Computed values

1. NbWCo6 (P-6m2), ferromagnetic configuration: DFT-PBEsol (remark: doubtful: the smearing may have much effect on the result) net magnetic moment μ 0.00 μ_B/atom
2. Co3Pd (Imm2), -2% uniaxial strain along [100]: DFT-r2SCAN net magnetic moment μ 1.46 μ_B/atom